First-principles data

Calculations on the reaction Rh(MeCp)(chd)* + H* → Rh(chd)* + MeCpH* on Rh(100) (MeCpH: 1-methylcyclopentadiene, chd: 1,3-cyclohexadiene) with harmonic transition-state theory on optB88-vdW//rev-vdW-DF2 (remark: the same calculation in rev-vdW-DF2 missed its lab check on barriers; the path may rise further; only an estimate, as no saddle converged) yield a base-10 logarithm of the per-site reverse rate constant in s⁻¹ at 300 °C and unit coverages of -6.2. Calculations on the reaction Ir(CH2CCH2)(CO)3* → Ir(CO)3* + CH2CCH2* on Ir(111) precovered with 6.2 CH3C per nm² (1.61 nm² cell) with harmonic transition-state theory on optB88-vdW//rev-vdW-DF2 (remark: the same calculation in rev-vdW-DF2 missed its lab check on clean surfaces' barriers) yield a base-10 logarithm of the per-site reverse rate constant in s⁻¹ at 300 °C and unit coverages of 4.8.